Simulation summary

the elementary step N2H4* → NH2NH* + H* on Mo(110) precovered with 2.3 cyclopentadienyl groups per nm² (1.75 nm² cell) was studied in harmonic transition-state theory on optB88-vdW//rev-vdW-DF2 (remark: the same calculation in rev-vdW-DF2 missed its lab check on clean surfaces' barriers; the barrier may be too high, as the path starts above the reactants' lowest state), where its log10 of the forward rate coefficient in s⁻¹ at 200 °C equals 7.6, its log10 of the forward rate coefficient in s⁻¹ at 300 °C equals 8.5, its log10 of the forward rate coefficient in s⁻¹ at 400 °C equals 9.2 and its log10 of the site-normalized backward rate constant in s⁻¹ at unit coverages, 300 °C equals -4.7.
the reaction acac* + HI* → Hacac* + I* on Ru(0001) (Hacac: acetylacetone (enol), acac: acetylacetonate) was studied in harmonic transition-state theory on optB88-vdW//rev-vdW-DF2 (remark: the same calculation in rev-vdW-DF2 missed its lab check on barriers; a lower minimum lies just before the saddle), where its 200 °C forward rate constant per site at unit coverages, log10(k/s⁻¹) equals 12.5, its 300 °C forward rate constant per site at unit coverages, log10(k/s⁻¹) equals 12.4 and its 400 °C forward rate constant per site at unit coverages, log10(k/s⁻¹) equals 12.3.